Calculated properties

According to RPBE//r²SCAN+rVV10, the reaction OH* + tBuOH → OtBu* + H2O (surface group's replacement) on (101) face of α-cristobalite (SiO₂) bearing 4.9 single silanols (≡Si–OH) per square nanometre (in-plane supercell area of 1.63 nm²) (remark: not checked against measurements) has a ΔE‡ relative to the adsorbed reactants of 1.99 eV, an energy of the activated complex with the isolated reactants taken as zero of 1.65 eV and an Ea,rev (from adsorbed products) of 1.60 eV. At the r²SCAN+rVV10 level, the reaction O-H* + Sn(iPr)(NMe2)3 → O-Sn(iPr)(NMe2)2* + HNMe2 (first ligand exchange) on hydroxyl-terminated β-Ga₂O₃(010), 5.8 terminal OH and 5.8 bridging OH per nm² (A = 1.37 nm² per surface cell) (remark: this method missed its lab check on barriers; a lower path may exist) shows an activation energy with respect to the adsorbed reactant of 0.16 eV, a ΔE‡ measured from the infinitely separated reactants of -1.30 eV, an activation energy of the reverse reaction starting from the adsorbed products of 0.54 eV and an Ea,overall incl. desorption (largest energy increase from any state to a later one) of 0.47 eV. At the ωB97M-V//r²SCAN+rVV10 level, the reaction Ge-H* + Ta(NMe2)5 → Ge-NMe2* + TaH(NMe2)4 (ligand's swap with surface hydrogen) on Ge(100)-(2×1), with one H on each dimer atom (1.28 nm² cell) (remark: not checked against measurements; the saddle covers only part of the step) shows a reaction barrier, largest energy increase from a minimum to a saddle of 1.33 eV, a ΔE‡ measured from the infinitely separated reactants of 0.33 eV, a reverse activation barrier, largest minimum-to-saddle rise of 0.73 eV and an Ea,overall incl. desorption (largest energy increase from any state to a later one) of 1.43 eV. According to RPBE//r²SCAN+rVV10, the reaction SiHCl2* → SiHCl* + Cl* (decomposition of an adsorbed fragment; the group's Cl moves to a surface Si atom that is three or more bonds from its site, and its Si atom bonds to a surface Si atom that is two bonds from its site) at the two atoms of one dimer (Si-SiHCl2 and Si-H) on Si(001)-(2×1), bare except at the reaction site (A = 2.36 nm² per surface cell) (remark: r2SCAN+rVV10 missed its lab check on barriers; a state with two lone dangling bonds may have a lower, spin-polarized form; the reference surface relaxed to a lower form) has a reaction barrier of 0.71 eV and a reverse activation energy of 1.02 eV. At the r²SCAN+rVV10 level, the reaction N-H* + HfBr4 → N-HfBr3* + HBr (first ligand exchange) on β-Si₃N₄(0001) with 6.0 surface NH₂ and 6.0 surface NH species per square nanometre (A = 1.50 nm² per surface cell) (remark: this method missed its lab check on barriers; a lower path may exist) shows an activation energy with respect to the adsorbed reactant of 0.74 eV. According to r²SCAN+rVV10, the ligand transfer F* + CCl4 → Cl* + CFCl3, which hands Cl to a top Hf atom (originally bonded to 5 F and 1 O) on a-HfO₂ with 6.7 F/nm² (surface area of 1.19 nm² per cell) (remark: this method missed its lab check on barriers; its electronic state is in doubt; one patch of a glass that a learned potential made; the barrier may be largely the molecule's release from another site; the saddle may be that of another motion; the surface is metastable, as it has a lower form) has a reaction barrier with respect to the adsorbed reactant of 1.38 eV, a relative energy of the transition state, with the separated reactants as zero of 0.59 eV, an Ea,rev (from the adsorbed products) of 1.37 eV and an Ea,overall (largest rise from any state to a later one, incl. desorption) of 1.38 eV. At the rev-vdW-DF2//r²SCAN+rVV10 level, the etch step F2(g) → F (on a further Ge) + F (on its neighbour Ge and a further Ge), with the surface's Ge-Ge parted (the first reaction of F2 near the Si-Ge back bond of (*Ge)2SiF2; once the site has reacted with 1 F2) on Si0.5Ge0.5(100)-(2×1), with one F on each dimer atom (near the site: one Ge atom starts bonded to Si at 2.37, Ge at 2.43, Ge at 2.44, Ge at 2.44 Å, 1.22 nm² cell) (remark: r2SCAN+rVV10 missed its lab check on barriers; another bond may react more easily; one random arrangement of the alloy) shows a reaction barrier with respect to the adsorbed reactant of 0.04 eV, a relative energy of the transition state, with the separated reactants as zero of -0.10 eV, a reverse activation energy of 4.37 eV and a largest cumulative energy rise between any state and a later one on the reaction pathway of 0.04 eV. At the r²SCAN+rVV10 level, the etch step *AlF + *O + HF(g) + H2O(g) → *AlF-F + *O-H + H2O(g) (HF splitting its H-F bond over AlF and O, with H2O as the proton's relay) on amorphous Al₂O₃ with a surface F coverage of 7.2 nm⁻² (at a site with one Al, initially bonded to F at 1.78 Å and to O at 1.80, 1.88, 1.88 and 1.88 Å, 1.11 nm² cell) (remark: not checked against measurements; a barrierless path may exist; a higher saddle may lie on the way; a lower path may exist; a surface atom is also pulled from its site; one patch of a glass that a learned potential made; one site of one small amorphous model; the saddle covers only a later part of the step; the surface is metastable, as it has a lower form) shows an Ea from the start of the path of 0.34 eV, a transition-state energy minus the sum of the isolated reactant energies of -2.37 eV and an effective activation energy Ea,eff (largest rise from any state to any subsequent state, desorption included) of 1.31 eV. At the rev-vdW-DF2//r²SCAN+rVV10 level, the reaction F* + SiF3* → SiF4 (ligand's removal by a reducing agent's fragment; following SiF4 → SiF3* + F*; the grafted Si is bonded to one Pt of the surface) on Pt(111) clean surface (A = 1.07 nm² per surface cell) (remark: not checked against measurements; its electronic state is in doubt) shows a reaction barrier of 0.11 eV and an activation energy of the reverse reaction starting from the adsorbed products of 0.10 eV.